Calculations on rhombohedral CsK3CdAsP (No. 160) with r²SCAN yield a bulk elastic modulus of 16 GPa.
Calculations on orthorhombic CuBe4Zn3P5 (No. 44) with r²SCAN yield a bulk elastic modulus of 90 GPa.
With PBEsol, we obtain for monoclinic V8ReGe (No. 10) a bulk elastic modulus of 214 GPa.
Calculations on TmTe2 (P4/nmm) with PBEsol yield a bulk elastic modulus of 67 GPa.
With r²SCAN, we obtain for tetragonal Co3Pd5 (No. 129) a bulk elastic modulus of 177 GPa.
Calculations on Cr5Sn (C2/m) with r²SCAN yield a bulk elastic modulus of 93 GPa.
Calculations on tetragonal BaFeCo8Si4 (No. 140) with r²SCAN yield a bulk elastic modulus of 161 GPa.
With r²SCAN, we obtain for Re3FeRu2B6 (P-6m2) a bulk elastic modulus of 298 GPa.
With r2SCAN+rVV10, we obtain for cubic In8SbAs7 (No. 216) a bulk elastic modulus of 58 GPa.
Calculations on trigonal Li10MnVO7 (No. 156) with r2SCAN+U yield a bulk elastic modulus of 105 GPa.
Calculations on rhombohedral Cr2O3 (chromic oxide) (No. 155) with r2SCAN+U yield a bulk elastic modulus of 228 GPa. As measured, Cr2O3 (corundum, R-3c) has a bulk modulus of 224 GPa.
Calculations on trigonal V2C (divanadium carbide) (No. 164) with r²SCAN yield a bulk elastic modulus of 237 GPa.